[r²SCAN+rVV10] CoIn [P6/mmm], (101̄1) facet, 10.4-Å-thick slab (remark: doubtful: it includes the strain energy of another functional's geometry): surface energy = 1.56 J m⁻²
[BLYP] Si₂C (disilicon carbide) [P2/m], (110) facet, 7.7-Å-thick slab (remark: doubtful: it includes the strain energy of another functional's geometry): surface energy = 1.35 J m⁻²
[HSE] MnCo₄ [I4/m], (100) facet, 8.2-Å-thick slab (remark: doubtful: it includes the strain energy of another functional's geometry): surface energy = 1.93 J m⁻²
[BLYP] LaNiAs2 [P4/nmm], (100) surface, 7.9 Å film (remark: doubtful: it includes the strain energy of another functional's geometry): surface energy = 0.59 J m⁻²
[MACE-MPA-0 (machine-learned potential)] ZrMn₂P₂ [I4/mmm], (100) facet, 5.7-Å-thick slab: surface energy = 1.80 J m⁻²
[PET-OMat-S (machine-learned potential)] HfNb2CN2 [I4mm], (110) surface, 8.9 Å film: surface energy = 1.21 J m⁻²
[r²SCAN] MgCdHgS₃ [Imm2], (010) facet, 10.3-Å-thick slab: surface energy = 0.46 J m⁻²
[HSE] ZrZn₃ [P6₃/mmc], (0001) facet, 6.5-Å-thick slab (remark: doubtful: it includes the strain energy of another functional's geometry): surface energy = 1.53 J m⁻²
[GGA-PBEsol] Sc₂CoGa [Fm3̄m], (110) facet, 6.8-Å-thick slab (remark: not the ground state): surface energy = 1.49 J m⁻²
[GGA-PBEsol] K2CdSnS4 [I-42m], (001) surface, 16.8 Å film: surface energy = 0.81 J m⁻²
[TM] Li₂BaAs₂ [I4/mmm], (100) facet, 11.2-Å-thick slab (remark: doubtful: it includes the strain energy of another functional's geometry): surface energy = 0.98 J m⁻²
[HISS] YScAl₂N₄ [R3m], (112̄0) facet, 4.7-Å-thick slab (remark: doubtful: it includes the strain energy of another functional's geometry): surface energy = 2.50 J m⁻²
[GGA-PBEsol] TiCoNiGa [F4̄3m], (110) facet, 8.2-Å-thick slab: surface energy = 1.99 J m⁻²
[PET-OMat-S (machine-learned potential)] NiAgCu₂Al₆ [Cm], (010) facet, 6.2-Å-thick slab: surface energy = 1.09 J m⁻²
[r²SCAN] NbNiAl₂ [I4̄m2], (100) facet, 5.7-Å-thick slab: surface energy = 2.03 J m⁻²
[HSE] B2 ScZn [Pm3̄m], (110) facet, 9.3-Å-thick slab (remark: doubtful: it includes the strain energy of another functional's geometry): surface energy = 1.50 J m⁻²